Relaxed structures from a DFT study of interstitial C near the interface of SiO2 on the polar faces of 4H-SiC (model 3)

They can include metastable forms and reference structures, such as a clean host or a free molecule. Learned potentials proposed many of the starting structures, and made any amorphous part.

A periodic cell (C92H8O62Si119, charge +2), relaxed in r2SCAN:
281
Lattice="11.0972 0 0 -0.4268 11.089 0 -0.2774 0.1456 26.3739" pbc="T T T"
C 4.118 4.513 0.592
C 0.028 0.059 0.743
C 8.024 0.802 0.655
C 5.024 1.539 0.685
C 1.958 2.182 0.731
C 10.128 3.022 0.715
C 7.135 3.781 0.662
C 1.157 5.233 0.738
C 6.302 6.722 0.75
C 3.287 7.511 0.675
C 5.505 9.656 0.674
C 9.297 5.979 0.781
C 0.336 8.185 0.797
C 8.504 8.991 0.803
C 2.41 10.426 0.828
Si 3.714 2.768 1.225
Si 9.757 1.275 1.263
Si 6.734 2.044 1.294
Si 0.716 3.51 1.329
Si 8.844 4.256 1.31
Si 5.848 4.993 1.291
Si 2.865 5.746 1.282
Si 8.024 7.216 1.332
Si 5.028 7.964 1.331
Si 4.188 10.9 1.277
Si -0.111 6.469 1.365
Si 2.014 8.677 1.414
Si 10.217 9.454 1.404
Si 7.171 10.201 1.359
Si 1.603 0.554 1.62
C 9.726 1.283 3.19
C 6.724 2.03 3.186
C 3.719 2.769 3.154
C 0.747 3.503 3.218
C 8.854 4.243 3.205
C 5.857 4.988 3.184
C 2.883 5.736 3.184
C -0.098 6.465 3.247
C 8.014 7.223 3.22
C 5.016 7.952 3.213
C 7.164 10.171 3.232
C 4.166 10.896 3.192
C 2.035 8.681 3.281
C 10.172 9.433 3.279
C 1.61 0.55 3.406
Si 6.298 0.308 3.841
Si 8.433 2.518 3.828
Si 5.435 3.264 3.811
Si 2.456 4.006 3.828
Si 7.573 5.482 3.829
Si 4.585 6.222 3.833
Si 3.341 1.056 3.88
Si 0.303 1.802 3.902
Si 10.56 4.744 3.855
Si 1.606 6.95 3.877
Si 9.721 7.703 3.876
Si 6.728 8.443 3.852
Si 3.744 9.18 3.869
Si 8.873 10.662 3.869
Si 0.758 9.896 3.955
C 6.301 0.297 5.735
C 8.436 2.515 5.727
C 5.442 3.259 5.711
C 2.462 4.002 5.729
C 10.573 4.742 5.748
C 7.578 5.479 5.726
C 4.588 6.219 5.727
C 6.725 8.432 5.742
C 3.328 1.048 5.766
C 0.319 1.791 5.78
C 1.611 6.954 5.764
C 9.72 7.698 5.765
C 3.741 9.177 5.759
C 0.758 9.906 5.822
C 8.868 10.651 5.76
Si 6.724 2.023 6.347
Si 5.869 4.984 6.347
Si 1.611 0.557 6.407
Si 9.712 1.287 6.383
Si 3.743 2.774 6.368
Si 0.758 3.516 6.385
Si 8.864 4.244 6.354
Si 2.891 5.721 6.376
Si -0.094 6.466 6.389
Si 8.01 7.201 6.369
Si 5.017 7.937 6.373
Si 2.043 8.672 6.413
Si 10.142 9.417 6.416
Si 7.157 10.151 6.372
Si 4.173 10.897 6.384
C 6.72 2.019 8.228
C 3.734 2.773 8.248
C 8.871 4.248 8.234
C 5.863 4.986 8.232
C 1.605 0.556 8.298
C 9.715 1.281 8.257
C 0.761 3.514 8.272
C 2.883 5.724 8.264
C -0.091 6.476 8.277
C 8.013 7.203 8.25
C 5.011 7.933 8.259
C 2.035 8.676 8.298
C 10.143 9.42 8.303
C 7.156 10.141 8.258
C 4.163 10.893 8.263
Si 7.158 3.75 8.838
Si 10.991 0.056 8.937
Si 8.009 0.78 8.868
Si 5.005 1.534 8.876
Si 2.043 2.281 8.924
Si 10.148 3.002 8.879
Si 4.157 4.485 8.889
Si 1.183 5.237 8.915
Si 9.3 5.977 8.884
Si 6.31 6.71 8.873
Si 3.309 7.436 8.926
Si 0.331 8.195 8.95
Si 8.444 8.914 8.928
Si 5.446 9.655 8.89
Si 2.46 10.401 8.921
C 8 0.768 10.737
C 7.159 3.753 10.698
C 6.316 6.714 10.749
C 10.981 0.064 10.844
C 4.992 1.534 10.757
C 2.044 2.288 10.828
C 10.146 2.991 10.755
C 4.146 4.487 10.778
C 1.173 5.24 10.808
C 9.313 5.982 10.764
C 3.296 7.432 10.83
C 8.453 8.904 10.838
C 5.44 9.648 10.771
C 2.453 10.408 10.81
C 0.334 8.21 10.864
Si 6.716 2.024 11.294
Si 8.872 4.248 11.319
Si 5.87 4.987 11.317
Si 1.603 0.561 11.45
Si 9.66 1.294 11.44
Si 0.735 3.518 11.421
Si 8.018 7.16 11.449
Si 5.018 7.92 11.401
Si 7.148 10.139 11.4
Si 4.167 10.892 11.402
Si 3.758 2.782 11.478
Si 2.87 5.7 11.476
Si -0.095 6.479 11.464
Si 2.047 8.701 11.496
Si 10.145 9.439 11.528
C 6.715 1.997 13.101
C 8.904 4.252 13.136
C 5.857 4.986 13.13
C 1.607 0.588 13.326
C 0.708 3.516 13.294
C 5.027 7.879 13.269
C 7.139 10.108 13.269
C 4.19 10.882 13.28
C 9.611 1.298 13.358
C 2.866 5.669 13.418
C -0.069 6.484 13.37
C 8.029 7.109 13.371
C 2.081 8.721 13.42
C 3.793 2.782 13.45
C 10.156 9.46 13.484
Si 6.32 0.333 13.788
Si 3.36 1.026 13.927
Si 0.238 1.795 13.854
Si 8.277 2.659 13.877
Si 5.646 3.303 13.906
Si 10.511 4.76 13.894
Si 7.533 5.267 13.899
Si 4.627 6.14 13.874
Si 6.736 8.352 13.86
Si 1.646 6.987 14
Si 9.716 7.684 14.028
Si 3.852 9.16 13.976
Si 8.775 10.661 14.015
Si 2.385 3.914 14.053
Si 0.809 9.993 14.08
C 7.16 3.735 15.122
O 6.449 0.558 15.399
O 3.429 0.853 15.545
O 0.093 1.859 15.462
O 10.208 4.824 15.517
O 4.834 5.938 15.482
H 9.711 7.644 15.509
O 6.698 8.249 15.481
O 1.763 7.151 15.621
O 4.221 9.139 15.603
O 8.454 10.672 15.643
O 2.046 3.635 15.681
O 1.03 10.24 15.718
H 7.165 3.728 16.207
Si 1.013 2.639 16.536
Si 5.543 8.744 16.511
Si 7.109 11.102 16.47
Si 2.413 0.167 16.604
Si 10.506 4.869 17.108
Si 4.7 6.044 17.085
Si 1.85 6.743 17.173
O 1.71 1.44 17.346
O 6.293 9.952 17.291
O 7.919 1.204 17.468
O -0.009 3.414 17.517
O 0.591 5.853 17.5
O 3.164 5.886 17.503
O 5.209 7.528 17.519
O 5.496 4.849 17.796
O 2.762 10.535 17.806
O 9.31 5.483 18.012
O 1.772 7.956 18.223
Si 7.617 1.672 18.964
O 7.039 3.179 19.008
Si 5.721 4.093 19.206
Si 9.629 6.266 19.425
O 10.492 7.659 19.363
Si 2.613 10.508 19.416
O 4.466 3.162 19.633
Si 0.906 8.221 19.567
O 6.554 0.676 19.695
O 9.014 1.628 19.782
O 1.184 9.807 19.826
O 3.862 9.583 19.903
O 8.192 6.655 20.028
O 3.097 0.903 20.065
O 5.971 5.214 20.341
O 10.45 5.179 20.327
O 5.915 7.864 20.518
Si 3.865 2.149 20.756
Si 6.786 6.531 20.796
O 1.496 7.449 20.875
Si 4.821 8.936 21.027
Si 6.305 0.606 21.306
Si 9.073 1.71 21.387
O 5.05 1.543 21.682
O 2.901 2.974 21.752
O 9.444 3.205 21.836
Si 10.378 4.517 21.797
O 5.6 10.161 21.761
O 10.138 0.669 22.008
O 7.626 1.248 21.991
O 3.843 8.115 22.039
O 2.9 5.618 22.068
Si 2.535 7.186 22.061
O 0.719 4.186 22.439
O 7.103 6.349 22.381
Si 2.32 4.194 22.608
O 9.673 5.608 22.74
O 8.704 9.651 23.257
Si 8.281 5.985 23.416
Si 9.475 11.067 23.439
C 1.697 7.695 23.804
O 0.513 7.824 23.914
O -0.153 11.006 24.123
O 2.731 4.13 24.195
O 8.631 7.267 24.32
Si 8.04 8.735 24.413
O 9.014 0.868 24.456
O 7.871 4.851 24.475
O 6.428 8.608 24.526
O 5.324 4.316 24.594
O 7.032 2.426 24.664
O 3.864 6.437 24.717
O 3.932 9.134 24.701
O 5.954 11.099 24.655
Si 3.892 4.845 25.091
Si 7.569 1.009 25.17
Si 6.773 3.911 25.174
Si 3.125 7.806 25.185
Si 5.381 9.68 25.186
Si 0.799 0.382 25.56
O 1.382 1.949 25.708
O 8.529 9.441 25.782
O 1.739 10.546 25.794
H 4.754 1.663 25.96
H 9.883 3.193 25.99
H 0.826 5.366 26.013
H 6.04 6.879 26.027
H 9.057 6.143 26.065
H 0.051 8.349 26.073

A periodic cell (C92H8O62Si119), relaxed in r2SCAN:
281
Lattice="11.0972 0 0 -0.4268 11.089 0 -0.2774 0.1456 26.3739" pbc="T T T"
C 4.117 4.513 0.599
C 0.03 0.064 0.749
C 8.023 0.802 0.662
C 5.023 1.538 0.695
C 1.954 2.195 0.75
C 10.127 3.026 0.723
C 7.134 3.781 0.669
C 1.158 5.239 0.747
C 3.291 7.508 0.684
C 5.503 9.655 0.683
C 9.298 5.981 0.789
C 6.305 6.724 0.76
C 0.338 8.187 0.801
C 8.506 8.994 0.817
C 2.406 10.421 0.844
Si 3.71 2.765 1.23
Si 9.765 1.276 1.267
Si 6.733 2.042 1.302
Si 0.724 3.511 1.332
Si 8.848 4.257 1.316
Si 5.846 4.994 1.298
Si 2.867 5.751 1.289
Si 8.027 7.216 1.339
Si 5.021 7.958 1.336
Si 4.183 10.896 1.281
Si -0.105 6.473 1.368
Si 2.021 8.676 1.411
Si 10.227 9.455 1.406
Si 7.171 10.197 1.365
Si 1.618 0.557 1.619
C 9.725 1.286 3.195
C 6.724 2.032 3.193
C 3.719 2.77 3.161
C 0.744 3.507 3.226
C 8.852 4.246 3.211
C 5.856 4.989 3.19
C 2.883 5.735 3.192
C 8.015 7.225 3.227
C 5.017 7.952 3.221
C 7.163 10.173 3.239
C 4.165 10.896 3.198
C -0.098 6.468 3.252
C 2.034 8.679 3.285
C 10.173 9.435 3.284
C 1.61 0.552 3.409
Si 6.299 0.307 3.845
Si 8.436 2.518 3.832
Si 5.434 3.264 3.815
Si 2.455 4.006 3.831
Si 7.575 5.483 3.834
Si 4.585 6.223 3.838
Si 3.341 1.056 3.883
Si 0.307 1.802 3.903
Si 10.563 4.744 3.858
Si 1.607 6.951 3.879
Si 9.724 7.704 3.878
Si 6.727 8.442 3.856
Si 3.743 9.179 3.871
Si 8.876 10.662 3.87
Si 0.761 9.897 3.953
C 6.3 0.299 5.739
C 8.435 2.517 5.732
C 5.441 3.261 5.717
C 2.461 4.003 5.734
C 7.577 5.48 5.731
C 4.587 6.22 5.733
C 6.724 8.434 5.747
C 3.328 1.049 5.77
C 0.318 1.792 5.783
C 10.571 4.744 5.753
C 1.61 6.954 5.769
C 9.719 7.7 5.769
C 3.74 9.179 5.763
C 0.758 9.908 5.823
C 8.867 10.653 5.763
Si 6.723 2.027 6.349
Si 5.867 4.987 6.349
Si 1.609 0.559 6.406
Si 9.711 1.289 6.383
Si 3.741 2.777 6.369
Si 0.756 3.517 6.385
Si 8.862 4.247 6.355
Si 2.887 5.723 6.377
Si -0.097 6.468 6.39
Si 8.008 7.204 6.37
Si 5.016 7.94 6.374
Si 2.04 8.674 6.413
Si 10.141 9.42 6.414
Si 7.156 10.154 6.373
Si 4.172 10.899 6.385
C 6.721 2.02 8.232
C 8.871 4.248 8.237
C 5.864 4.986 8.235
C 1.605 0.556 8.298
C 9.716 1.281 8.259
C 3.735 2.773 8.251
C 0.761 3.514 8.273
C 2.884 5.724 8.267
C -0.091 6.476 8.279
C 8.013 7.204 8.253
C 5.011 7.934 8.262
C 2.035 8.676 8.3
C 10.143 9.421 8.303
C 7.157 10.142 8.26
C 4.164 10.894 8.266
Si 7.156 3.753 8.837
Si 10.989 0.059 8.932
Si 8.008 0.783 8.865
Si 5.005 1.537 8.874
Si 2.041 2.284 8.919
Si 10.146 3.004 8.876
Si 4.155 4.489 8.887
Si 1.18 5.239 8.911
Si 9.297 5.979 8.881
Si 6.308 6.712 8.871
Si 3.307 7.439 8.922
Si 0.328 8.197 8.945
Si 8.442 8.916 8.923
Si 5.445 9.658 8.887
Si 2.458 10.404 8.917
C 8.001 0.768 10.738
C 7.16 3.752 10.701
C 6.317 6.713 10.749
C -0.115 0.064 10.843
C 4.994 1.533 10.758
C 2.045 2.288 10.827
C 10.147 2.991 10.755
C 4.148 4.486 10.778
C 1.175 5.239 10.808
C 9.313 5.98 10.764
C 3.299 7.431 10.83
C 8.454 8.904 10.837
C 5.442 9.649 10.772
C 2.455 10.406 10.81
C 0.335 8.209 10.863
Si 6.721 2.02 11.289
Si 8.878 4.244 11.313
Si 5.874 4.983 11.311
Si 1.606 0.558 11.44
Si 9.665 1.291 11.429
Si 0.739 3.514 11.412
Si 8.022 7.157 11.439
Si 5.022 7.917 11.393
Si 7.153 10.137 11.392
Si 4.171 10.889 11.394
Si 3.761 2.778 11.469
Si 2.873 5.697 11.467
Si -0.091 6.475 11.454
Si 2.049 8.697 11.487
Si 10.149 9.436 11.517
C 6.715 1.998 13.099
C 8.903 4.254 13.135
C 5.856 4.987 13.129
C 1.608 0.587 13.322
C 0.709 3.516 13.292
C 5.028 7.881 13.267
C 7.14 10.111 13.267
C 4.19 10.882 13.278
C 9.612 1.299 13.355
C 3.792 2.782 13.449
C 2.867 5.67 13.417
C -0.069 6.483 13.365
C 8.027 7.111 13.367
C 2.081 8.72 13.419
C 10.156 9.46 13.482
Si 6.322 0.333 13.778
Si 0.24 1.792 13.842
Si 6.74 8.353 13.848
Si 3.362 1.026 13.917
Si 8.283 2.654 13.865
Si 5.647 3.301 13.896
Si 10.514 4.758 13.882
Si 7.537 5.267 13.887
Si 4.629 6.14 13.863
Si 2.387 3.913 14.041
Si 1.645 6.984 13.99
Si 9.718 7.682 14.015
Si 3.853 9.158 13.965
Si 8.778 10.661 14.003
Si 0.81 9.991 14.068
C 7.164 3.731 15.116
O 6.445 0.554 15.395
O 3.428 0.854 15.541
O 0.097 1.854 15.455
O 10.22 4.826 15.514
O 4.833 5.941 15.478
H 9.713 7.642 15.498
O 6.702 8.253 15.474
O 1.752 7.144 15.618
O 4.22 9.136 15.601
O 8.457 10.675 15.638
O 2.048 3.636 15.678
O 1.029 10.238 15.714
H 7.171 3.724 16.201
Si 1.015 2.638 16.523
Si 5.546 8.744 16.499
Si 7.109 11.1 16.458
Si 2.412 0.166 16.593
Si 10.513 4.866 17.101
Si 4.701 6.048 17.076
Si 1.847 6.744 17.169
O 1.709 1.439 17.341
O 6.295 9.95 17.285
O 7.917 1.198 17.467
O -0.008 3.408 17.512
O 0.6 5.841 17.512
O 3.167 5.896 17.503
O 5.218 7.528 17.514
O 5.489 4.849 17.795
O 2.758 10.537 17.801
O 9.316 5.478 18.01
O 1.763 7.957 18.219
Si 7.61 1.666 18.961
O 7.031 3.173 19.003
Si 5.716 4.091 19.203
Si 9.631 6.261 19.424
O 10.491 7.654 19.361
Si 2.609 10.505 19.411
O 4.462 3.159 19.633
Si 0.91 8.212 19.575
O 6.545 0.672 19.69
O 9.005 1.621 19.783
O 1.18 9.805 19.82
O 3.862 9.587 19.896
O 8.189 6.65 20.018
O 3.088 0.903 20.059
O 5.974 5.209 20.337
O 10.443 5.173 20.33
O 5.916 7.863 20.511
Si 3.854 2.148 20.757
Si 6.784 6.53 20.794
O 1.495 7.446 20.875
Si 4.808 8.923 21.028
Si 6.295 0.597 21.303
Si 9.065 1.702 21.391
O 5.039 1.534 21.676
O 2.894 2.973 21.752
O 9.444 3.197 21.83
Si 10.377 4.513 21.804
O 5.595 10.153 21.751
O 10.122 0.655 22.008
O 7.611 1.252 21.982
O 2.893 5.617 22.043
O 3.834 8.104 22.025
Si 2.502 7.192 22.108
O 0.717 4.178 22.437
O 7.104 6.345 22.375
Si 2.323 4.207 22.609
O 9.663 5.598 22.741
O 8.706 9.648 23.265
Si 8.274 5.981 23.424
Si 9.475 11.065 23.453
C 1.689 7.708 23.82
O 0.494 7.908 23.903
O -0.154 11.037 24.125
O 2.736 4.139 24.19
O 8.62 7.264 24.321
O 8.995 0.868 24.448
Si 8.038 8.736 24.425
O 7.86 4.842 24.471
O 6.428 8.612 24.527
O 5.319 4.312 24.599
O 7.023 2.423 24.67
O 3.872 6.444 24.727
O 3.929 9.126 24.706
O 5.944 11.094 24.663
Si 3.891 4.859 25.102
Si 7.559 1.005 25.183
Si 6.764 3.906 25.188
Si 3.082 7.805 25.182
Si 5.369 9.672 25.199
Si 0.811 0.394 25.569
O 1.364 1.965 25.706
O 8.528 9.442 25.788
O 1.731 10.539 25.793
H 4.751 1.663 25.97
H 9.883 3.197 25.998
H 0.829 5.38 26.022
H 6.034 6.882 26.037
H 9.06 6.145 26.074
H 0.066 8.343 26.074

A periodic cell (C92H8O62Si119, charge -1, net moment 1 μB), relaxed in r2SCAN:
281
Lattice="11.0972 0 0 -0.4268 11.089 0 -0.2774 0.1456 26.3739" pbc="T T T"
C 4.08 4.508 0.599
C 3.223 7.506 0.558
C 5.445 9.667 0.646
C 2.299 10.487 0.641
C 7.985 0.802 0.692
C 4.981 1.555 0.694
C 10.083 3.016 0.73
C 7.095 3.768 0.674
C 1.105 5.238 0.73
C 11.044 0.062 0.803
C 1.938 2.204 0.779
C 9.242 5.976 0.791
C 6.263 6.719 0.754
C 0.25 8.192 0.758
C 8.439 8.984 0.836
Si 2.817 5.761 1.244
Si 1.953 8.745 1.241
Si 4.072 10.906 1.191
Si 9.74 1.252 1.284
Si 6.692 2.032 1.308
Si 3.675 2.77 1.263
Si 0.683 3.504 1.314
Si 8.809 4.246 1.315
Si 5.808 4.99 1.292
Si -0.157 6.479 1.347
Si 7.977 7.215 1.347
Si 4.961 7.962 1.276
Si 10.165 9.492 1.399
Si 7.111 10.2 1.363
Si 1.514 0.533 1.541
C 4.116 10.906 3.149
C 9.676 1.297 3.221
C 6.684 2.038 3.2
C 3.691 2.784 3.179
C 0.708 3.511 3.216
C 8.813 4.249 3.214
C 5.819 4.993 3.188
C 2.843 5.748 3.16
C -0.142 6.475 3.236
C 7.969 7.225 3.232
C 4.963 7.957 3.178
C 1.99 8.701 3.18
C 7.114 10.175 3.238
C 10.12 9.427 3.291
C 1.578 0.557 3.369
Si 6.245 0.31 3.822
Si 8.398 2.521 3.836
Si 5.399 3.269 3.817
Si 2.417 4.018 3.813
Si 10.529 4.748 3.843
Si 7.536 5.486 3.829
Si 4.542 6.232 3.81
Si 1.57 6.979 3.822
Si 6.677 8.446 3.835
Si 3.688 9.193 3.812
Si 3.293 1.056 3.852
Si 0.276 1.796 3.881
Si 9.682 7.71 3.87
Si 0.722 9.909 3.905
Si 8.835 10.666 3.864
C 6.261 0.305 5.729
C 8.399 2.526 5.74
C 5.41 3.269 5.72
C 2.427 4.015 5.724
C 10.539 4.75 5.745
C 7.543 5.485 5.731
C 4.552 6.228 5.716
C 1.578 6.971 5.735
C 6.684 8.438 5.736
C 3.701 9.186 5.728
C 3.295 1.056 5.755
C 0.29 1.797 5.775
C 9.683 7.701 5.767
C 0.727 9.912 5.797
C 8.83 10.657 5.763
Si 6.688 2.032 6.342
Si 8.831 4.254 6.349
Si 5.832 4.996 6.34
Si 1.579 0.562 6.384
Si 9.681 1.295 6.371
Si 3.707 2.783 6.353
Si 0.725 3.522 6.37
Si 2.852 5.737 6.354
Si -0.126 6.476 6.37
Si 7.973 7.21 6.359
Si 4.976 7.95 6.351
Si 2.006 8.684 6.386
Si 10.111 9.425 6.394
Si 7.119 10.161 6.358
Si 4.134 10.905 6.363
C 6.692 2.026 8.231
C 3.705 2.78 8.244
C 8.845 4.258 8.237
C 5.835 4.995 8.232
C 7.985 7.211 8.249
C 1.579 0.56 8.29
C 9.69 1.288 8.255
C 0.734 3.521 8.268
C 2.855 5.734 8.256
C -0.114 6.483 8.271
C 4.98 7.943 8.251
C 2.009 8.684 8.287
C 10.119 9.427 8.296
C 7.127 10.149 8.254
C 4.134 10.898 8.256
Si 7.129 3.761 8.83
Si 10.964 0.065 8.921
Si 7.982 0.789 8.856
Si 4.976 1.542 8.864
Si 2.014 2.289 8.909
Si 10.121 3.011 8.869
Si 4.125 4.497 8.877
Si 1.155 5.246 8.903
Si 9.275 5.988 8.873
Si 6.28 6.722 8.861
Si 3.279 7.447 8.912
Si 0.305 8.204 8.934
Si 8.417 8.925 8.911
Si 5.417 9.666 8.877
Si 2.432 10.409 8.909
C 7.981 0.776 10.734
C 7.14 3.76 10.698
C 6.295 6.722 10.744
C 10.963 0.071 10.839
C 4.972 1.54 10.755
C 2.023 2.293 10.824
C 10.127 2.999 10.753
C 4.124 4.495 10.777
C 1.155 5.247 10.811
C 9.298 5.99 10.764
C 3.278 7.439 10.83
C 8.434 8.913 10.832
C 5.421 9.656 10.769
C 2.436 10.411 10.812
C 0.317 8.216 10.863
Si 6.7 2.027 11.283
Si 8.86 4.253 11.308
Si 5.854 4.991 11.303
Si 1.587 0.564 11.437
Si 9.647 1.298 11.423
Si 0.719 3.521 11.409
Si 8.003 7.166 11.431
Si 5.002 7.925 11.39
Si 7.133 10.145 11.387
Si 4.154 10.897 11.395
Si 3.739 2.785 11.462
Si 2.852 5.707 11.472
Si -0.105 6.485 11.461
Si 2.031 8.702 11.492
Si 10.13 9.443 11.51
C 6.701 2.005 13.096
C 8.893 4.264 13.134
C 5.843 4.993 13.121
C 1.593 0.595 13.324
C 0.694 3.524 13.294
C 5.014 7.888 13.268
C 7.126 10.12 13.267
C 4.182 10.892 13.288
C 9.598 1.306 13.354
C 3.777 2.789 13.449
C 2.854 5.681 13.439
C -0.074 6.495 13.387
C 8.014 7.119 13.362
C 2.069 8.727 13.437
C 10.143 9.467 13.478
Si 6.317 0.346 13.791
Si 0.225 1.8 13.842
Si 6.728 8.36 13.845
Si 3.348 1.033 13.92
Si 8.27 2.663 13.86
Si 5.634 3.309 13.891
Si 10.502 4.768 13.889
Si 7.523 5.275 13.881
Si 4.623 6.144 13.866
Si 2.373 3.919 14.044
Si 1.643 6.999 14.043
Si 9.702 7.691 14.016
Si 3.845 9.168 13.973
Si 8.768 10.665 13.999
Si 0.796 9.999 14.071
C 7.152 3.738 15.11
O 6.473 0.582 15.41
O 3.413 0.857 15.545
O 0.082 1.858 15.457
O 10.212 4.836 15.524
O 4.86 5.938 15.477
H 9.687 7.658 15.5
O 6.7 8.256 15.471
O 4.223 9.146 15.608
O 8.463 10.666 15.636
O 2.034 3.634 15.681
O 1.787 7.176 15.684
O 1.013 10.245 15.72
H 7.161 3.729 16.195
Si 1.001 2.638 16.526
Si 5.549 8.744 16.502
Si 7.13 11.105 16.475
Si 2.4 0.168 16.601
Si 10.521 4.879 17.11
Si 4.749 6.024 17.079
Si 1.897 6.725 17.237
O 1.695 1.441 17.347
O 6.298 9.953 17.284
O 7.992 1.161 17.512
O -0.02 3.411 17.516
O 0.627 5.831 17.515
O 3.214 5.841 17.502
O 5.228 7.521 17.511
O 5.586 4.842 17.78
O 2.745 10.534 17.807
O 9.339 5.504 18.026
O 1.861 7.832 18.415
Si 7.717 1.618 19.024
O 7.136 3.136 19.039
Si 5.811 4.063 19.186
O 10.541 7.638 19.415
Si 2.631 10.518 19.425
Si 9.642 6.27 19.455
O 4.538 3.139 19.566
O 6.638 0.625 19.724
Si 0.943 8.208 19.714
O 1.202 9.818 19.83
O 9.1 1.512 19.873
O 3.877 9.584 19.891
O 8.195 6.707 20
O 3.15 0.916 20.073
O 6.036 5.192 20.318
O 10.4 5.159 20.372
O 5.893 7.848 20.523
Si 3.935 2.176 20.742
Si 6.799 6.538 20.787
Si 4.795 8.92 21.047
O 1.371 7.605 21.163
Si 6.361 0.574 21.337
Si 9.167 1.598 21.497
O 5.157 1.601 21.631
O 3.003 3.071 21.701
Si 10.371 4.458 21.834
O 5.578 10.146 21.773
O 9.452 3.139 21.855
O 7.705 1.127 22.045
O 3.816 8.125 22.041
O 2.821 5.69 22.075
O 10.274 0.655 22.202
Si 2.48 7.259 22.295
O 0.736 4.114 22.392
O 7.139 6.349 22.357
Si 2.335 4.233 22.596
O 9.667 5.515 22.814
O 8.743 9.659 23.315
Si 8.27 5.975 23.443
Si 9.624 10.999 23.64
O 2.015 7.577 23.848
O 3.936 0.633 24.005
C 2.758 0.651 24.028
O 2.71 4.168 24.181
O 8.666 7.275 24.292
Si 8.026 8.729 24.428
O -0.071 10.71 24.378
O 7.747 4.903 24.501
O 6.416 8.566 24.498
O 9.124 0.853 24.564
O 5.266 4.093 24.609
O 6.085 11.043 24.648
O 7.169 2.411 24.666
O 4.075 6.376 24.742
O 3.948 9.086 24.668
Si 3.173 7.702 25.041
Si 3.906 4.794 25.107
Si 7.648 0.981 25.215
Si 6.749 3.85 25.198
Si 5.379 9.671 25.166
Si 1.457 0.3 25.426
O 1.509 1.967 25.74
O 8.465 9.416 25.81
H 4.717 1.721 25.97
H 9.836 3.16 26.005
H 0.774 5.381 26.005
H 6.023 6.86 26.034
H -0.097 8.359 26.036
H 8.992 6.14 26.076
